- F2 adsorbed on bare W(110), coverage 0.88 per nm², reacted: split into 2 × F (on W), 1 F-F bond opened: r2SCAN+rVV10 length of the shortest adsorbate-to-surface F-W bond 2.11 Å